Simulation summary

Within r²SCAN, CaZrPt (P4/nmm, No. 129) is found to have a unscreened plasma energy of free electrons of 3.62 eV, a least unscreened plasma energy over polarisations of 1.98 eV, a lowest plasmon of 2.52 eV, a width of clear window above plasmon of 0.00 eV, a sunlight absorbed by an opaque piece of 53 % and a daylight through a 10 nm film of 36 %.
Ag6MgBr8 (Fm-3m) was studied in r2SCAN+rVV10, where its formation energy equals -0.7 eV per atom.
Within r²SCAN, Mg2AgGe (P4/mmm, No. 123) is found to have a volume of 18 Å³ per atom.
KNaNbBr6 (P-31c, No. 163) was studied in r2SCAN+rVV10, where its effective density of valence states at 300 K equals 8e+19 per cm³, its distance to the next valence band of its spin equals 0.00 eV and its distance to the valence top of the other spin equals 1.81 eV.
C4H6N6O5 (P2_1, No. 4) was studied in r2SCAN + SOC, where its valence spin splitting equals 0.00 meV and its conduction spin splitting equals 0.00 meV.
Within r²SCAN, Ba4HfRu3O12 (R-3m, No. 166) is found to have an electron mass (in the ab plane) of 3.3 m_e and an electron mass (along c) of 15 m_e.
NiPt2 (P2_1/c, No. 14) was studied in r2SCAN + SOC, where its magnetic anisotropy constant equals 5.61 MJ/m³, its magnetic anisotropy energy equals 1.5 meV per magnetic atom, its magnetic anisotropy field equals 32 T, its magnetic hardness parameter equals 5.94, its bound on the energy product equals 40 kJ/m³ and its spin magnetisation equals 0.45 T.
LaEuCoH6 (F-43m) was studied in r²SCAN, where its reflectance (450 nm) equals 19 %, its reflectance (550 nm) equals 28 %, its reflectance (633 nm) equals 27 % and its reflectance (650 nm) equals 27 %.
SrCaAg2F6 (P21/c) was studied in r²SCAN, where its elastic constant (C44) equals 16.7 GPa, its elastic constant (C55) equals 10.0 GPa, its elastic constant (C66) equals 24.1 GPa, its elastic constant (C15) equals 1.8 GPa, its elastic constant (C25) equals 3.1 GPa and its elastic constant (C35) equals -2.4 GPa.
Within r²SCAN, BaBr2·H2O (Pnma, No. 62) is found to have a hole mass (along a) of 1.1 m_e, a hole mass (along b) of 2.4 m_e and a hole mass (along c) of 3.8 m_e.
As measured, PtTe2 (P-3m1) has a formation enthalpy of -14 kcal/mol (298 K). platinum ditelluride (Pnma, No. 62) was studied in r2SCAN+rVV10, where its formation energy equals -0.4 eV per atom.
Zr3Ti3CoSe2 (P-62m) was studied in r²SCAN, where its nearest neighbours (Ti–Co) equals 2.44 Å and its nearest neighbours (Zr–Se) equals 2.78 Å.
Within r²SCAN, V5Mn4Ru (P4/mmm, No. 123) is found to have a colour CIELAB (L*) of 76, a colour CIELAB (a*) of 2, a colour CIELAB (b*) of 1 and a colour CIELAB (C*) of 2.
Within r2SCAN + SOC, CaAg2TiF8 (P2/m) is found to have a valence spin splitting of 0.00 meV, a valence spin splitting coefficient α of 0.00 eV Å, a conduction spin splitting of 0.00 meV and a conduction spin splitting coefficient α of 0.00 eV Å.
Within r²SCAN, Fe2VSe4 (Cm, No. 8) is found to have an energy above hull of 66 meV/atom, a cohesive energy of 4.01 eV/atom and a density of 5.90 g/cm³.
rubidium hexahydroxostannate (R-3, No. 148) was studied in HSE06, where its theoretical least direct gap equals 5.63 eV, its theoretical band gap with spin-orbit coupling equals 5.62 eV and its theoretical least direct gap with spin-orbit coupling equals 5.62 eV.
Within r²SCAN, Sc2Ir3In (P-3m1, No. 164) is found to have a colour CIELAB (L*) of 77, a colour CIELAB (a*) of 2, a colour CIELAB (b*) of 14 and a colour CIELAB (C*) of 14.
Within r2SCAN+U, TlGa2NpBr6 (P2_1/c, No. 14) is found to have an electrons per atom (filled shells, Np 6d) of 1.7, an electrons per atom (filled shells, Np 5f) of 4.2, a band centre from the valence band top (filled shells, Np 5f) of -0.41 eV, an electrons per atom (filled shells, Br 4p) of 5.3 and a band centre from the valence band top (filled shells, Br 4p) of -2.49 eV.
Within r2SCAN+rVV10, Pd2AuTe4 (C2/m) is found to have a states at the Fermi level of 0.52 per eV per atom.
Li2RaGeS4 (I-42m, No. 121) was studied in r²SCAN, where its hole mass (in the ab plane) equals 1.2 m_e and its hole mass (along c) equals 1.4 m_e.
RbKUO4 (I4mm, No. 107) was studied in r²SCAN, where its mean Bader charge (Rb) equals 0.86 e, its mean Bader charge (K) equals 0.87 e, its mean Bader charge (U) equals 2.96 e and its mean Bader charge (O) equals -1.17 e.
Within r²SCAN, CaPtGaSn (Amm2, No. 38) is found to have an elastic constant (C44) of 36.7 GPa, an elastic constant (C55) of 42.5 GPa and an elastic constant (C66) of 70.7 GPa.
Ba3Fe2NpO9 (P-3m1, No. 164) was studied in HSE06, where its theoretical least direct gap equals 3.73 eV.
Sr2CaInN (P4/mmm, No. 123) was studied in r2SCAN+rVV10, where its plasma frequency equals 1.90 eV, its rms Fermi velocity equals 2.89 ×10⁵ m/s, its resistivity times mean free path equals 42.4 ×10⁻¹⁶ Ω m², its lowest plasma frequency equals 0.75 eV, its highest plasma frequency equals 2.27 eV and its resistivity times mean free path along best axis equals 30.7 ×10⁻¹⁶ Ω m².
NaCdAlF6 (Pnma, No. 62) was studied in r²SCAN, where its hole mass (along a) equals 16 m_e, its hole mass (along b) equals 21 m_e and its hole mass (along c) equals 49 m_e.
Within r²SCAN, Ac(OH)2Cl (Pnma, No. 62) is found to have a theoretical least direct gap with spin-orbit coupling of 5.52 eV.
Y2PdGe (Amm2) was studied in r²SCAN, where its mean Bader basin volume (Y) equals 16.5 Å³, its mean Bader basin volume (Pd) equals 29.3 Å³ and its mean Bader basin volume (Ge) equals 29.1 Å³.
Within r²SCAN, Ca6PdAg5 (Cmmm, No. 65) is found to have a formation energy of -0.3 eV per atom.
Within r²SCAN, Ti4Ta2C5 (C2/m, No. 12) is found to have a mean Bader charge (Ti) of 1.62 e, a mean Bader charge (Ta) of 1.70 e and a mean Bader charge (C) of -1.98 e.
MgRh2Sn (P4/mmm, No. 123) was studied in r²SCAN, where its absorption of a small sphere in water (400 to 700 nm) equals 18 μm²/μm³ and its absorption of a small sphere in water (700 to 1350 nm) equals 6.1 μm²/μm³.
CaMg2Cu9 (P6_3/mmc, No. 194) was studied in r²SCAN, where its states at the Fermi level equals 0.32 per eV per atom.
Within r²SCAN, AgAuF4 (Fddd) is found to have a bulk over shear modulus of 2.75, a longitudinal sound speed of 2.82 km/s, a transverse sound speed of 1.40 km/s, a mean sound speed of 1.57 km/s, a Debye temperature of 189 K and a minimum lattice thermal conductivity of 0.51 W/(m K).